Calculated properties

InGaZnO4 in the amorphous state, In atom (neighbours O at 2.08, 2.09, 2.11, 2.17 and 2.28 Å; H at 2.02 Å; nearest metal Ga at 2.99 Å; 2.02 Å from the defect) at an O vacancy holding two H (charge +1; as two H on metals; the missing O was bonded to 3 In and 1 Zn; nearest metals Zn at 1.7 Å, In at 2.3 Å, In at 2.3 Å, In at 2.5 Å and Zn at 3.0 Å); DFT-r2SCAN (remark: a learned potential made the glass; the structure isn't a minimum in HSE06; this method's Ga and In couplings were 30 to 70% too small in two measured radicals; the isotropic part lacks core polarization; this form is never the stable one in HSE06); Fermi contact term for ¹¹⁵In -125 MHz; smallest-magnitude principal value of the ¹¹⁵In hyperfine tensor -101 MHz; intermediate-magnitude principal value of the ¹¹⁵In hyperfine tensor -135 MHz; largest-magnitude eigenvalue of the In-115 hyperfine matrix -139 MHz